DFT results

RPBE-D3//r2SCAN+rVV10 gives trisilylamine adsorbed on bare β-Ga2O3(010) (coverage 0.73 per nm², reacted: split into Si3NH8 (on Ga and O) and H (on Ga), 1 Si-H bond opened) (remark: not checked against measurements; the surface is metastable, as it has a lower form; other products may be lower) an adsorption energy with surface reaction, referenced to the gas-phase molecule (exothermic negative) of -2.94 eV. vdW-DF2 gives AsH3 on Ru(0001) bearing a (2×2) quarter layer of O at hcp sites (coverage 0.99 per nm², reacted: split into As (on Ru) and 3 × H (on Ru), 3 As-H bonds opened) (remark: not checked against measurements; other products may be lower) an adsorption energy with surface reaction, referenced to the gas-phase molecule (exothermic negative) of -1.66 eV. HSE06-D3//r2SCAN+rVV10 predicts that SiMe3Cl adsorbed on hydroxylated monoclinic HfO2(001), with 7.6 bridging OH per nm² (coverage 0.95 per nm², reacted: split into SiC3H9 (on O) and Cl (on Hf), 1 Si-Cl bond opened) (remark: not checked against measurements; other products may be lower) has an adsorption energy with surface reaction, referenced to the gas-phase molecule (exothermic negative) of -1.52 eV. rev-vdW-DF2 predicts that the SiI4/RuAl(110) adsorption system with a bare substrate (coverage 1.00 per nm², reacted: split into SiI (on Ru) and 3 × I (on Ru), 3 I-Si bonds opened) (remark: the same calculation in r2SCAN+rVV10 missed its lab check; other products may be lower) has an adsorption energy with surface reaction, referenced to the gas-phase molecule (exothermic negative) of -6.49 eV. rev-vdW-DF2//r2SCAN+rVV10 gives GaMe3 adsorbed on hydroxylated wurtzite ZnO(0001), with 5.6 bridging OH per nm² (coverage 0.92 per nm², reacted: split into GaC2H6 (on O) and CH3 (on Zn), 1 Ga-C bond opened) (remark: not checked against measurements; the slab has an unscreened polarization field; other products may be lower) an adsorption energy with surface reaction, referenced to the gas-phase molecule (exothermic negative) of -1.89 eV. ωB97M-V//r2SCAN+rVV10 predicts that SiH4 adsorbed on the clean β-Si3N4(10-10) surface (coverage 0.76 per nm², reacted: split into SiH3 (on N) and H (on Si), 1 Si-H bond opened) (remark: not checked against measurements; other products may be lower) has an adsorption energy with surface reaction, referenced to the gas-phase molecule (exothermic negative) of -3.89 eV. HSE06-D3//r2SCAN+rVV10 gives hexafluorobutadiene adsorbed on dried amorphous SiO2, with strained, exposed Si and 1.4 free OH per nm² (coverage 0.69 per nm², reacted: 1 of its C on 1 O, 1 of its C on 1 Si, inserted into a surface bond, and in the surface 1 Si-O bond opened) (remark: the same calculation in r2SCAN+rVV10 missed its lab check; one small patch, and a learned potential made the glass; the surface is metastable, as it has a lower form; other products may be lower) an adsorption energy with surface reaction, referenced to the gas-phase molecule (exothermic negative) of -1.98 eV. rev-vdW-DF2//r2SCAN+rVV10 gives HfCl4 on the unhydroxylated, clean rutile TiO2(110) slab (coverage 0.87 per nm², reacted: split into HfCl3 (on O and Ti) and Cl (on Ti), 1 Hf-Cl bond opened) (remark: not checked against measurements; depends on the slab's thickness; other products may be lower) an adsorption energy with surface reaction, referenced to the gas-phase molecule (exothermic negative) of -2.67 eV. rev-vdW-DF2 predicts that HCl adsorbed on TiN(111) with a full monolayer of NH at the next N lattice sites (coverage 1.08 per nm², reacted: split into Cl (unbound) and H (on N), 1 Cl-H bond opened) (remark: not checked against measurements; an idealized termination; other products may be lower) has an adsorption energy with surface reaction, referenced to the gas-phase molecule (exothermic negative) of -0.68 eV. ωB97M-V//r2SCAN+rVV10 gives HBr on the hydroxylated (0001) surface of hexagonal La2O3 carrying 10.0 OH groups per nm² (coverage 0.83 per nm², reacted: split into Br (on La) and H (on O), 1 Br-H bond opened) (remark: not checked against measurements; one of several forms of this termination; the surface is metastable, as it has a lower form; other products may be lower) an adsorption energy with surface reaction, referenced to the gas-phase molecule (exothermic negative) of -2.35 eV. RPBE-D3//r2SCAN+rVV10 gives HfCl4 adsorbed on the bare (111) surface of Si in a (2×2) adatom plus rest-atom reconstruction (coverage 0.65 per nm², reacted: split into HfCl3 (on Si) and Cl (on Si), 1 Hf-Cl bond opened) (remark: the same calculation in r2SCAN+rVV10 missed its lab check; other products may be lower) an adsorption energy with surface reaction, referenced to the gas-phase molecule (exothermic negative) of -1.36 eV. r2SCAN+rVV10 predicts that ClF3 adsorbed on AlN(0001), with NH2 on three in four of the top Al atoms and NH3 on the rest (coverage 1.00 per nm², reacted: split into F2Cl (unbound) and F (on H), 1 Cl-F bond opened) (remark: not checked against measurements; the slab has an unscreened polarization field; other products may be lower) has an adsorption energy with surface reaction, referenced to the gas-phase molecule (exothermic negative) of -3.58 eV. r2SCAN+rVV10 gives ClF3/W(110), clean surface (coverage 0.88 per nm², reacted: split into Cl (on W) and 3 × F (on W), 3 Cl-F bonds opened) (remark: this method missed its lab check) an adsorption energy with surface reaction, referenced to the gas-phase molecule (exothermic negative) of -13.32 eV. r2SCAN+rVV10 gives PCl3/Mo(110), clean surface (coverage 0.89 per nm², reacted: split into P (on Mo) and 3 × Cl (on Mo), 3 P-Cl bonds opened) (remark: this method missed its lab check) an adsorption energy with surface reaction, referenced to the gas-phase molecule (exothermic negative) of -8.94 eV. r2SCAN+rVV10 gives InMe3 adsorbed on bare β-Mo2N(001) (coverage 0.69 per nm², reacted: split into InCH3 (on Mo) and 2 × CH3 (on Mo), 2 In-C bonds opened) (remark: this method missed its lab check; the surface is metastable, as it has a lower form; other products may be lower) an adsorption energy with surface reaction, referenced to the gas-phase molecule (exothermic negative) of -2.86 eV. r2SCAN+rVV10 predicts that SiHCl3 on clean CoSi2(111) with a Si-Co-Si trilayer termination (coverage 0.91 per nm², reacted: split into SiCl2 (on Co and Si), H (on Si) and Cl (on Co and Si), 1 Si-H and 1 Si-Cl bonds opened) (remark: not checked against measurements; other products may be lower) has an adsorption energy with surface reaction, referenced to the gas-phase molecule (exothermic negative) of -1.45 eV. vdW-DF2 predicts that AlMe2Cl adsorbed on bare θ-TaN(0001), ending in Ta (coverage 1.12 per nm², reacted: split into AlC2H4 (on Ta), 2 × H (on Ta) and Cl (on Ta), 1 Al-Cl and 2 C-H bonds opened) (remark: the same calculation in r2SCAN+rVV10 missed its lab check; counts from the monomer, though the vapour can be largely dimers; the surface is metastable, as it has a lower form; other products may be lower) has an adsorption energy with surface reaction, referenced to the gas-phase molecule (exothermic negative) of -4.11 eV. RPBE-D3//r2SCAN+rVV10 predicts that HI adsorbate on a bare α-Al2O3(0001) slab (coverage 0.73 per nm², reacted: split into I (on Al) and H (on O), 1 I-H bond opened) (remark: not checked against measurements; other products may be lower) has an adsorption energy with surface reaction, referenced to the gas-phase molecule (exothermic negative) of -2.08 eV. rev-vdW-DF2//r2SCAN+rVV10 gives atomic F adsorbed on diamond(100)-(2×1), with one H on each dimer atom (coverage 0.99 per nm², reacted: HF (with H from the surface, unbound)) (remark: not checked against measurements) an adsorption energy with surface reaction, referenced to the gas-phase molecule (exothermic negative) of -2.09 eV and a reactive adsorption energy (against half a free F2 molecule) of -0.91 eV. r2SCAN+rVV10 gives SF6 adsorbed on bare Cu(111) (coverage 1.14 per nm², reacted: split into SF3 (unbound) and 3 × F (on Cu), 3 S-F bonds opened) (remark: this method missed its lab check; other products may be lower) an adsorption energy with surface reaction, referenced to the gas-phase molecule (exothermic negative) of -2.09 eV. rev-vdW-DF2//r2SCAN+rVV10 gives TiCl4 adsorbate on a hydroxylated monoclinic ZrO2(001) surface with a bridging OH coverage of 7.5 per nm² (coverage 0.93 per nm², reacted: split into TiCl3 (on O and Zr) and Cl (on Zr), 1 Ti-Cl bond opened) (remark: not checked against measurements; other products may be lower) an adsorption energy with surface reaction, referenced to the gas-phase molecule (exothermic negative) of -1.68 eV. rev-vdW-DF2//r2SCAN+rVV10 predicts that NF3 adsorbed on clean Ge(100)-(2×2), primitive cell, buckled dimers (coverage 0.78 per nm², reacted: split into NF2 (on Ge) and F (on Ge), 1 F-N bond opened) (remark: the same calculation in r2SCAN+rVV10 missed its lab check; other products may be lower) has an adsorption energy with surface reaction, referenced to the gas-phase molecule (exothermic negative) of -3.16 eV. rev-vdW-DF2 gives HBr adsorbed on bare Ta(110) (coverage 0.81 per nm², reacted: split into Br (on Ta) and H (on Ta), 1 Br-H bond opened) (remark: the same calculation in r2SCAN+rVV10 missed its lab check; other products may be lower) an adsorption energy with surface reaction, referenced to the gas-phase molecule (exothermic negative) of -3.64 eV. rev-vdW-DF2 gives H2O/Nb(110), clean surface (coverage 0.81 per nm², reacted: split into OH (on Nb) and H (on Nb), 1 O-H bond opened) (remark: the same calculation in r2SCAN+rVV10 missed its lab check; other products may be lower) an adsorption energy with surface reaction, referenced to the gas-phase molecule (exothermic negative) of -2.91 eV. r2SCAN+rVV10 predicts that the HF/RuO2(110) adsorption system with a bare substrate (coverage 0.85 per nm², reacted: split into F (on Ru) and H (on O), 1 F-H bond opened) (remark: this method missed its lab check; the slab's magnetism is unchecked; the slab's magnetism is probably much exaggerated) has an adsorption energy with surface reaction, referenced to the gas-phase molecule (exothermic negative) of -1.83 eV. r2SCAN+rVV10 predicts that HfCl4 adsorbed on bare IrO2(110) (coverage 0.83 per nm², reacted: split into HfCl3 (on Ir and O) and Cl (on Ir), 1 Hf-Cl bond opened) (remark: this method missed its lab check; the thin slab distorts; other products may be lower) has an adsorption energy with surface reaction, referenced to the gas-phase molecule (exothermic negative) of -5.91 eV. r2SCAN+rVV10 predicts that clean NiSi(010) with adsorbed GeH4, face indexed in Pnma with b the shortest axis (coverage 0.89 per nm², reacted: split into GeH3 (on Ni and Si) and H (on Si), 1 Ge-H bond opened) (remark: not checked against measurements; the thin slab distorts; the surface is metastable, as it has a lower form; other products may be lower) has an adsorption energy with surface reaction, referenced to the gas-phase molecule (exothermic negative) of -1.79 eV.